When Ba₃ZrTi₂O₉ (space group P3̄m1, trigonal) is calculated with r2SCAN meta-GGA, the shear modulus μ is 111 GPa and the Young's modulus is 274 GPa.
We ran r2SCAN+rVV10 on Ag3ScCl6 (space group R-3) and found that its shear modulus μ is 10 GPa and its Young's modulus is 27 GPa.
We ran r2SCAN+rVV10 on YCuTeSe (space group P2₁/c, monoclinic) and found that its shear modulus μ is 27 GPa and its Young's modulus is 71 GPa.
When SnSiO₃ (space group P2/c, monoclinic) is calculated with r2SCAN meta-GGA, the shear modulus μ is 34 GPa and the Young's modulus is 81 GPa.
We ran r2SCAN+rVV10 on orthorhombic Bi₂Se₃ and found that its shear modulus μ is 14 GPa and its Young's modulus is 36 GPa. When Bi2Se3 (rhombohedral, R-3m) is measured, the Young's modulus is 58.6 GPa (298 K, 360 nm polycrystalline (001)-oriented film on sapphire, nanoindentation).
We ran GGA-PBEsol on La₈Ge₅Bi (space group I4̄, tetragonal) and found that its shear modulus μ is 29 GPa and its Young's modulus is 73 GPa.
When PtZnSn (space group F4̄3m, cubic) is calculated with r2SCAN meta-GGA, the shear modulus μ is 26 GPa and the Young's modulus is 72 GPa.
We ran r2SCAN+rVV10 on HfTi4Te10 (space group P-3m1) and found that its shear modulus μ is 21 GPa and its Young's modulus is 51 GPa.